Calculations on a Ga atom (bonded to 4 O; 2.50 Å from the defect) at interstitial H (charge -1; as H on metal; nearest metals Ga at 1.7 Å, Ga at 1.8 Å, Ga at 2.5 Å, In at 2.8 Å and Ga at 3.2 Å) in a-InGaZnO4 model prepared by cooling at 270 K/ps with r2SCAN (remark: not checked against measurements; a learned potential made the glass; usually not the lowest form at this charge; includes a lasting rearrangement of the glass; without the cell's charged background, about 0.2 eV higher per unit of positive charge; with the core hole its sign may differ) yield an initial-state Ga 1s binding-energy shift (relative to its element's mean in the defect-free film) of 0.31 eV and an initial-state Ga 1s binding-energy shift (relative to the same atom without the defect) of 0.31 eV.